compound & case & method & remark & result \\
\hline
Si(111), with one H on each top Si atom & etch step (*Si)3SiH + HCl(g) → (*Si)2SiHCl + *SiH (HCl breaking the Si-Si back bond), 1.15 nm² cell & transition-state theory on ωB97M-V//r²SCAN+rVV10 & r2SCAN+rVV10 missed its lab check on barriers & log10 of the reaction rate per free site (s⁻¹) from the gas at 1 Torr and 25 °C -27.0; log10 of the reaction rate per free site (s⁻¹) from the gas at 1 Torr and 250 °C -14.0; log10 of the reaction rate per free site (s⁻¹) from the gas at 1 Torr and 600 °C -7.0; log10 of the rate constant (s⁻¹) from the adsorbed state at 25 °C -19.8 \\
alpha-cristobalite SiO$_2$ (101) surface, single silanol coverage 4.9 /nm² & reaction O-AlMe(OiPr)* + H → O-Al(OiPr)* + CH4 (ligand's removal by a hydrogen atom; following O-H* + AlMe2(OiPr) → O-AlMe(OiPr)* + CH4; the grafted Al is bonded to one O and one OH of the surface), 1.63 nm² cell & transition-state theory on r²SCAN+rVV10 & not checked against measurements & log10 of the reaction rate per free site in s⁻¹ from the gas at 1 Torr and 100 °C -6.1; log10 of the reaction rate per free site in s⁻¹ from the gas at 1 Torr and 200 °C -3.9; log10 of the reaction rate per free site in s⁻¹ from the gas at 1 Torr and 300 °C -2.6; log10 of the reaction rate per free site in s⁻¹ from the gas at 1 Torr and 400 °C -1.6 \\